Computed values

[AMSET without the carriers' screening of phonons (r²SCAN's bands fitted to HSE06's, with spin-orbit coupling)] As2Te2Se (P21/c), temperature: 600, bands: hse06, carriers: electrons, doping: 19: μ_e (AMSET, 600 K) = 29 cm² V⁻¹ s⁻¹, second-best-axis μ_n at 600 K computed with AMSET = 22 cm² V⁻¹ s⁻¹, fraction of electron scattering due to polar phonons in the pure crystal at 600 K = 87 %, electron POP scattering rate at 600 K (undoped crystal) = 65.7 per ps, AMSET-calculated mobility at 600 K for an electron concentration of 10¹⁹ cm⁻³ = 22 cm² V⁻¹ s⁻¹, σ (AMSET, n_e = 10¹⁹ cm⁻³, T = 600 K) = 35 S/cm
[AMSET without the carriers' screening of phonons (r²SCAN's bands fitted to HSE06's, with spin-orbit coupling)] alpha-SnSe (Pnma), temperature: 600, bands: hse06, carriers: electrons, doping: 19: μ_e (AMSET, 600 K) = 182 cm² V⁻¹ s⁻¹, second-best-axis μ_n at 600 K computed with AMSET = 181 cm² V⁻¹ s⁻¹, fraction of electron scattering due to polar phonons in the pure crystal at 600 K = 97 %, electron POP scattering rate at 600 K (undoped crystal) = 55.9 per ps, AMSET-calculated mobility at 600 K for an electron concentration of 10¹⁹ cm⁻³ = 159 cm² V⁻¹ s⁻¹, σ (AMSET, n_e = 10¹⁹ cm⁻³, T = 600 K) = 255 S/cm
[AMSET without the carriers' screening of phonons (r²SCAN's bands fitted to HSE06's, with spin-orbit coupling)] Ba2AuP (Fm-3m), temperature: 600, bands: hse06, carriers: electrons, doping: 19: μ_e (AMSET, 600 K) = 114 cm² V⁻¹ s⁻¹, second-best-axis μ_n at 600 K computed with AMSET = 114 cm² V⁻¹ s⁻¹, fraction of electron scattering due to polar phonons in the pure crystal at 600 K = 96 %, electron POP scattering rate at 600 K (undoped crystal) = 77.6 per ps, AMSET-calculated mobility at 600 K for an electron concentration of 10¹⁹ cm⁻³ = 106 cm² V⁻¹ s⁻¹, σ (AMSET, n_e = 10¹⁹ cm⁻³, T = 600 K) = 170 S/cm
[AMSET without the carriers' screening of phonons (r²SCAN's bands fitted to HSE06's, with spin-orbit coupling)] AuAlTe2 (Ibam), temperature: 600, bands: hse06, carriers: electrons, doping: 19: μ_e (AMSET, 600 K) = 238 cm² V⁻¹ s⁻¹, second-best-axis μ_n at 600 K computed with AMSET = 255 cm² V⁻¹ s⁻¹, fraction of electron scattering due to polar phonons in the pure crystal at 600 K = 98 %, electron POP scattering rate at 600 K (undoped crystal) = 28.0 per ps, AMSET-calculated mobility at 600 K for an electron concentration of 10¹⁹ cm⁻³ = 140 cm² V⁻¹ s⁻¹, σ (AMSET, n_e = 10¹⁹ cm⁻³, T = 600 K) = 224 S/cm
[AMSET without the carriers' screening of phonons (r²SCAN's bands fitted to HSE06's, with spin-orbit coupling)] BeGeSb2 (I-42d): μ_e (AMSET, 600 K) = 644 cm² V⁻¹ s⁻¹, AMSET-calculated power factor (PF) at 600 K, maximised over electron concentration = 61.0 μW/(cm K²), Seebeck coefficient calculated with AMSET at 600 K and an electron concentration of 10¹⁹ cm⁻³ = -324 μV/K, ZT at optimal n-type doping (T = 600 K, assumed κ_L) = 1.83, second-best-axis μ_n at 600 K computed with AMSET = 763 cm² V⁻¹ s⁻¹, electron POP scattering rate at 600 K (undoped crystal) = 7.1 per ps
[AMSET, without screening, in r²SCAN with spin-orbit coupling] molybdenum ditelluride (MoTe2) (R-3m), temperature: 600, carriers: electrons, doping: 19: μ_e (AMSET, 600 K) = 106 cm² V⁻¹ s⁻¹, Seebeck coefficient calculated with AMSET at 600 K and an electron concentration of 10¹⁹ cm⁻³ = -504 μV/K, AMSET-calculated power factor (PF) at 600 K, maximised over electron concentration = 76.2 μW/(cm K²)
[AMSET without the carriers' screening of phonons (r²SCAN's bands fitted to HSE06's, with spin-orbit coupling)] copper antimony ditelluride (CuSbTe2) (Pnma), temperature: 600, bands: hse06, carriers: electrons, doping: 19: μ_e (AMSET, 600 K) = 55 cm² V⁻¹ s⁻¹, second-best-axis μ_n at 600 K computed with AMSET = 44 cm² V⁻¹ s⁻¹, fraction of electron scattering due to polar phonons in the pure crystal at 600 K = 91 %, electron POP scattering rate at 600 K (undoped crystal) = 71.6 per ps, AMSET-calculated mobility at 600 K for an electron concentration of 10¹⁹ cm⁻³ = 51 cm² V⁻¹ s⁻¹, σ (AMSET, n_e = 10¹⁹ cm⁻³, T = 600 K) = 82 S/cm
[AMSET without the carriers' screening of phonons (r²SCAN's bands fitted to HSE06's, with spin-orbit coupling)] Ca2AuP (P21/m), temperature: 600, bands: hse06, carriers: electrons, doping: 19: μ_e (AMSET, 600 K) = 63 cm² V⁻¹ s⁻¹, second-best-axis μ_n at 600 K computed with AMSET = 22 cm² V⁻¹ s⁻¹, fraction of electron scattering due to polar phonons in the pure crystal at 600 K = 96 %, electron POP scattering rate at 600 K (undoped crystal) = 79.9 per ps, AMSET-calculated mobility at 600 K for an electron concentration of 10¹⁹ cm⁻³ = 54 cm² V⁻¹ s⁻¹, σ (AMSET, n_e = 10¹⁹ cm⁻³, T = 600 K) = 87 S/cm
[AMSET without the carriers' screening of phonons (r²SCAN's bands fitted to HSE06's, with spin-orbit coupling)] Cu2CdSiTe2S2 (C2): μ_e (AMSET, 600 K) = 180 cm² V⁻¹ s⁻¹, Seebeck coefficient calculated with AMSET at 600 K and an electron concentration of 10¹⁹ cm⁻³ = -185 μV/K, second-best-axis μ_n at 600 K computed with AMSET = 187 cm² V⁻¹ s⁻¹, electron POP scattering rate at 600 K (undoped crystal) = 45.0 per ps, fraction of electron scattering due to polar phonons in the pure crystal at 600 K = 93 %, σ (AMSET, n_e = 10¹⁹ cm⁻³, T = 600 K) = 191 S/cm
[AMSET without the carriers' screening of phonons (r²SCAN's bands fitted to HSE06's, with spin-orbit coupling)] CdTe2 (Pbca), temperature: 600, bands: hse06, carriers: electrons, doping: 19: μ_e (AMSET, 600 K) = 19 cm² V⁻¹ s⁻¹, second-best-axis μ_n at 600 K computed with AMSET = 18 cm² V⁻¹ s⁻¹, fraction of electron scattering due to polar phonons in the pure crystal at 600 K = 93 %, electron POP scattering rate at 600 K (undoped crystal) = 147.4 per ps, AMSET-calculated mobility at 600 K for an electron concentration of 10¹⁹ cm⁻³ = 18 cm² V⁻¹ s⁻¹, σ (AMSET, n_e = 10¹⁹ cm⁻³, T = 600 K) = 28 S/cm
[AMSET without the carriers' screening of phonons (r²SCAN's bands fitted to HSE06's, with spin-orbit coupling)] half-Heusler titanium nickel tin: μ_e (AMSET, 600 K) = 81 cm² V⁻¹ s⁻¹, AMSET-calculated power factor (PF) at 600 K, maximised over electron concentration = 74.9 μW/(cm K²), Seebeck coefficient calculated with AMSET at 600 K and an electron concentration of 10¹⁹ cm⁻³ = -435 μV/K, ZT at optimal n-type doping (T = 600 K, assumed κ_L) = 1.76, second-best-axis μ_n at 600 K computed with AMSET = 81 cm² V⁻¹ s⁻¹, electron POP scattering rate at 600 K (undoped crystal) = 32.9 per ps
[AMSET without the carriers' screening of phonons (r²SCAN's bands fitted to HSE06's, with spin-orbit coupling)] BaNiC2 (P41), temperature: 600, bands: hse06, carriers: electrons, doping: 19: μ_e (AMSET, 600 K) = 11 cm² V⁻¹ s⁻¹, second-best-axis μ_n at 600 K computed with AMSET = 9 cm² V⁻¹ s⁻¹, fraction of electron scattering due to polar phonons in the pure crystal at 600 K = 99 %, electron POP scattering rate at 600 K (undoped crystal) = 111.9 per ps, AMSET-calculated mobility at 600 K for an electron concentration of 10¹⁹ cm⁻³ = 10 cm² V⁻¹ s⁻¹, σ (AMSET, n_e = 10¹⁹ cm⁻³, T = 600 K) = 16 S/cm